Calculated properties

Calculations on an O atom (bonded to 1 In and 2 Zn; 3.43 Å from the defect) at interstitial H (charge -1; as a hydroxyl; nearest metals Zn at 2.5 Å, Zn at 2.7 Å, In at 2.7 Å, In at 3.0 Å and In at 3.0 Å) in amorphous InZnO_x (In/Zn = 2/1) with DFT (r2SCAN) (remark: not checked against measurements; a learned potential made the glass; the structure isn't a minimum in HSE06; it may ionize in a larger cell; metals trap two of the electrons, and in HSE06 such forms are almost never as stable as charge +1; includes a lasting rearrangement of the glass; without the cell's charged background, about 0.2 eV higher per unit of positive charge; with the core hole its sign may differ) yield an O 1s binding energy shift in the initial-state approximation, relative to the O mean in the pristine film of -0.05 eV and an initial-state oxygen 1s core-electron binding energy minus that of the same atom without the defect of 0.10 eV.

With DD-PBE0 on HSE06 geometries, we obtain for a nitrogen dopant on an oxygen site next to a gallium dopant on a hafnium site in hafnium zirconate [Pc, monoclinic] (polar orthorhombic phase, Hf and Zr in alternate (001) planes, charge +1, spin 1/2, on the O site with 2 Hf and 1 Zr at a mean 2.11 Å, about C1 symmetry, nucleus: Hf with 7 O at 2.08 to 2.30 Å, 3.07 Å from the atom with the most spin) an integrated spin magnetization in the atom's Voronoi volume of 0.008 electrons.

Calculations on fluorine adatom layer on the aluminum-terminated NiAl(100) surface (A = 1.0 nm²) with rev-vdW-DF2 (remark: not checked against measurements; the surface itself rearranges) yield an average formation energy per adsorbate at a coverage of 14.1 nm⁻², relative to gas-phase F2 of -4.63 eV.

Calculations on a 3-atom Rh cluster on CH3-terminated Si(111), with one CH3 per top-layer Si atom (prior to any reaction with the substrate) with rev-vdW-DF2 (remark: the same calculation in r2SCAN+rVV10 missed its lab check; may include a change of the surface itself; an atom lies within the surface; the lowest form lies wholly beneath the top layer; the two forms lie at unlike depths, so it's no preference of shape; the flat form may be barely stable, or a saddle; the flat form isn't level) yield a flat-lying to heaped or upright conversion energy of 8.25 eV.

Calculations on one F atom on unsupported pristine monolayer WSe2 in the 1H phase (position: landing site) with r²SCAN+rVV10 yield an ω_max of the guest (harmonic, fixed sheet) of 277 1/cm.

Calculations on the reaction MoCp(CO)2(NO)* → Mo(cyclo[CCHCHCHCH])(CO)2(NO)* + H* on Mo(110) precovered with 6.8 O per nm² (A = 1.75 nm²) with rev-vdW-DF2 (remark: this method missed its lab check on clean surfaces' barriers; the barrier may be too high, as the path starts above the reactants' lowest state) yield an apparent activation energy relative to the gas-phase reactant of -3.57 eV and an E_TS(covered) − E_TS(clean), both relative to the gas phase of 0.56 eV.

With LDA on r²SCAN+rVV10 geometries, we obtain for the 10-cation-layer rutile (P42/mnm) TiO2(001) slab in vacuum (2×2 supercell, 3 × (O adsorbed as peroxide) per 84 Å² cell on each surface) (remark: not checked against measurements) a surface energy per unit area (mean of both faces, relative to the crystal and free O2 at 0 K) of 1.5 J m-2, an oxygen adsorption energy E_ads per adatom in the peroxo configuration, with respect to the clean film and O2 (exothermic if negative) of -0.080 eV and a size of the vacuum-level shift from one face to the other of 0.01 eV.

With LAK on r²SCAN geometries, we obtain for an H atom (neighbours Zn at 1.56 Å (which has 2 O), Zn at 1.99 Å (4 O); nearest O at 2.50 and 2.64 Å) at an O vacancy with one H 2.5 Å away (charge 0; as H on metal; the missing O was bonded to 1 Ga and 2 Zn; the metals nearest to the vacant site are Ga at 1.7 Å, Zn at 1.8 Å, Zn at 2.2 Å, Ga at 3.5 Å and Zn at 3.6 Å) in a-InGaZnO4 (low density, 5.24 g/cc) (remark: a learned potential made the glass; this form is never the stable one in HSE06) a l = 0 component of the spin population in the atom's PAW augmentation sphere of 0.019 electrons.

With r²SCAN on HSE06 geometries, we obtain for Ru on Al's site in alpha-Al2O3 [R-3c] (charge 0, spin 1/2, about C3 symmetry, nucleus: O with 4 Al at 1.84 to 1.98 Å, 3.84 Å from the atom with the most spin, mean of 3 alike) a ¹⁷O quadrupole coupling constant of 2.18 MHz and an integrated spin magnetization in the atom's Voronoi volume of 0.002 electrons.

Calculations on Fe on N's site in Ti2N [P42/mnm] (rich limits set by the pure elements or spontaneous vacancies, ignoring other compounds) with PBEsol on r²SCAN geometries (remark: not checked against measurements) yield a solution energy of Fe under Ti-rich conditions, relative to bulk Fe of 1.97 eV and a solution energy of Fe under N-rich conditions, relative to bulk Fe of 6.39 eV.

With DFT (r2SCAN), we obtain for a nitrogen dopant on an oxygen site next to an aluminum dopant on an yttrium site in cubic yttrium sesquioxide [Ia-3, cubic] (charge +3, C1 symmetry, local vibrational mode: the 2nd highest of 6) (remark: its lab check passed, but had no case like this) a change in harmonic vibrational frequency on ¹⁸O labelling of one ¹⁶O lying 1.76 Å from the Al of the defect of -15.9 1/cm.

With CCSD(T)//ωB97X-D3(BJ), we obtain for gaseous MnBr(CO)3 (name: bromotricarbonylmanganese) (remark: not checked against measurements; a large triples correction) an adiabatic ionization potential of 7.25 eV.